Ni₂CoFe (space group Pmm2), (110) surface, 8.1 Å thick film
functional: PBE
average DOS within approximately ±0.2 eV of the Fermi level: 1.103 states/eV per atom
spin polarization ratio near the Fermi energy: -70.87 %
highest spin magnetic moment among all atomic sites: 2.872 μ_B